First-principles data

Si3H8 adsorbed on Si-terminated NbSi2(10-12) precovered with 9.1 Cl per nm², 1.53 nm² cell by optB88-vdW//rev-vdW-DF2 (remark: the layer has a lower arrangement that the search missed; the search may have missed a lower arrangement of the layer; may include a further rebuilding of the surface; a rough estimate, and no saddle) -> energy to press the molecule through the layer, relative to the gas 1.01 eV